Calculated properties

O-site N near the a-HfO2/a-InGa3Zn2O8 interface, mixed Ga/In coordination (2 Ga, 1 In), 2.3 Å inside a-InGa3Zn2O8 from interface 1 | TASK (remark: one site in one model; a metastable level in HSE06; includes a wider rearrangement of the stack; not converged with the cell's size; its depth differs with its charge; the same calculation in HSE06 missed its lab check) | E_t − E_v (+4/+3), a-InGa3Zn2O8 1.49 eV | E_t − E_v (+4/0), a-InGa3Zn2O8 1.34 eV